compound & space group & system & theory & remark & result \\
\hline
amorphous GaZnO_x (Ga/Zn = 2/1) & - & Zn atom (bonded to 4 O at 1.91 to 2.03 Å) (the higher in coupling of 2 such), quenched, defect-free, sample ID 4 & r²SCAN with semicore states & such values missed their lab check; a learned potential made the glass & ⁶⁷Zn NQCC (C_Q) 24.4 MHz \\
homogeneous gas-phase protolytic reaction between TaF4I and HI producing TaF3I2 and HF & - & - & transition-state theory with Eckart tunneling on PBE0-D3(BJ)//ωB97X-D3(BJ) & the same calculation in ωB97M-V missed its lab check on rates & log10 of the high-pressure-limit rate constant (cm³ molecule⁻¹ s⁻¹) at 100 °C -18.2; log10 of the high-pressure-limit rate constant (cm³ molecule⁻¹ s⁻¹) at 200 °C -17.3; log10 of the high-pressure-limit rate constant (cm³ molecule⁻¹ s⁻¹) at 300 °C -16.6; log10 of the high-pressure-limit rate constant (cm³ molecule⁻¹ s⁻¹) at 400 °C -16.1 \\
gaseous Zr(NMe2)2 & - & name: bis(dimethylamido)zirconium & binary-encounter-Bethe (BEB) theory on G0W0 levels//ωB97X-D3(BJ) & not checked against measurements; a ground state's spin is unsure; spin-contaminated & total ionisation cross section σ_ion for 50 eV electrons 23.9 Å²; total ionisation cross section σ_ion for 70 eV electrons 24.5 Å²; total ionisation cross section σ_ion for 100 eV electrons 23.4 Å²; total ionisation cross section σ_ion for 200 eV electrons 18.1 Å²; total ionisation cross section σ_ion for 500 eV electrons 10.5 Å²; total ionisation cross section σ_ion for 1000 eV electrons 6.30 Å² \\
Ta_Sn-doped Zn2SnO4 (P4122) at 12.5% site fraction, 1.5×10²¹ Ta/cm³ & - & periodic neutral impurities, r2SCAN lattice of the undoped host, spin-orbit coupling neglected & r2SCAN & not checked against measurements & number of free electrons donated by each dopant atom 1 \\
amorphous GaZnO_x (Ga/Zn = 1/5) & - & O atom (bonded to 4 Zn at 1.94 to 2.01 Å), quenched, defect-free, sample ID 5 & r²SCAN with semicore states & such values missed their lab check; a learned potential made the glass & C_Q(¹⁷O) 3.28 MHz \\
bare, unpassivated (10-10) GaN & - & N atom (bonded to 2 C and Ti, and to Ga of the surface; one of 2 alike) of intact adsorbed Ti(NMe2)4, adsorbed at a surface density of 1.01 × 10¹⁴ per cm² & PBEsol ΔSCF on r²SCAN+rVV10 geometries & not checked against measurements; partly dissociated, with a bond stretched by over 18% & ΔBE(N 1s) vs. N bonded to 2 C and Ti in Ti(NMe2)4(g) 0.69 eV \\
bilayer with SnS2 below and HfSSe above, AbC AcB stacking, HfSSe layered Se-Hf-S from the bottom & - & sites labeled bottom to top, uppercase for anions and lowercase for cations, strained to the same lattice parameter & LDA & not checked against measurements & Ev vs. top-surface vacuum level -5.778 eV; CBM energy referenced to the top-surface vacuum level -5.390 eV \\
β-Ga2O3 & C2/m & Mg on Ga's site next to Zn on Ga's site, charge 0, spin 1, on the Ga site with 4 O at a mean 1.84 Å and the Ga site with 6 O at a mean 2.00 Å, about C1 symmetry, nucleus: Zn with 4 O at 1.86 to 2.01 Å, part of the defect, 1.98 Å from the atom with the most spin & PBEsol on HSE06 geometries & the ground state is unsure; the isotropic part lacks core polarization & ⁶⁷Zn isotropic hyperfine interaction A_iso -11.2 MHz; axial hyperfine parameter b(⁶⁷Zn) (where A∥ = a + 2b) 1.59 MHz \\
Ta & Im-3m & randomly placed Ag atoms on Ta sites, 3.0 per 100 lattice sites & LDA on PBEsol geometries & - & N(EF) 1.1 states/(eV atom) \\
gaseous WCl5(NHMe) & - & name: pentachloro(methylamido)tungsten & binary-encounter-Bethe (BEB) theory on G0W0 levels//ωB97X-D3(BJ) & not checked against measurements & Maxwellian-averaged ionization rate coefficient at an electron temperature of 2 eV 6.1e-16 m³/s; Maxwellian-averaged ionization rate coefficient at an electron temperature of 3 eV 5.6e-15 m³/s; Maxwellian-averaged ionization rate coefficient at an electron temperature of 5 eV 3.8e-14 m³/s; Maxwellian-averaged ionization rate coefficient at an electron temperature of 10 eV 2e-13 m³/s \\
In5 cluster adsorbed on clean GaAs(110) & - & not reacted with the substrate & r²SCAN+rVV10 & this method missed its lab check; a larger cell may hold a lower, longer shape; the program warned about an electronic state; the flat form isn't level & E_upright/heaped − E_flat -0.29 eV \\
rutile SnO2 & P42/mnm & Hg on Sn's site, net spin 2 μB at charge 0 and 1 μB at charge -1 & HISS + one-dimensional multiphonon theory with HSE06 coupling & other routes probably dominate; such values missed their lab check badly, and real capture can be far faster & hole capture cross-section σp at 300 K via direct multiphonon emission, defect charge q = -1 before capture 3.7e-21 cm² \\